Simulation summary

| crystal | symmetry | method | remark | result |
|---|---|---|---|---|
| HfZrSn2O6 | P2_1/c, #14 | r2SCAN+rVV10 | - | ρ 7.25 g cm⁻³; energy relative to competing phases 32 meV per atom; crystal binding energy relative to isolated atoms 6.52 eV per atom |
| Fe2PdAg | P4/nmm, #129 | r2SCAN | the magnetic order is undecided | magnetic moment per atom 0.00 μB/atom |
| Ru3As2 | P6_3/mmc, #194 | r2SCAN+rVV10 | - | ρ 10.40 g cm⁻³; energy relative to competing phases 387 meV per atom; crystal binding energy relative to isolated atoms 5.13 eV per atom; N(EF) 0.73 per eV per atom |
| LiAg2VO4 | P2/c | r2SCAN | - | magnetic moment per atom 0.00 μB/atom |
| TiIr2O7 | C2/m | r2SCAN+rVV10 | - | magnetic moment per atom 0.00 μB/atom |
| Mn2CoSi3 | P3 | r2SCAN | - | ρ 6.15 g cm⁻³; energy relative to competing phases 29 meV per atom; crystal binding energy relative to isolated atoms 4.56 eV per atom; N(EF) 0.26 per eV per atom |
| ScMg3TiSb4 | C2, #5 | r2SCAN+rVV10 | - | atomic volume 26.2 Å³/atom |
| Zn2Sn2As3P | Cc | r2SCAN+rVV10 | - | atomic volume 24.3 Å³/atom |